Computed values

| Compound | Symmetry | Case | Theory | Computed electronic band gap [eV] |
|---|---|---|---|---|
| C4H7BrClNS2 | Cc | at 2 GPa | B3LYP | 3.91 |
| PbHg2ZnSe4 | R3m | on the lattice of PbHg2ZnS4 | PBEsol0 | 1.77 |